DFT results

trigonal Ti2V4O9 (titanium vanadium oxide) [P-3c1] / r²SCAN+U / formation energy: -2.8 eV/atom
Mg3Zn3Mn2Mo7ON14 [P3m1] / DFT (r2SCAN) / formation energy: -0.8 eV/atom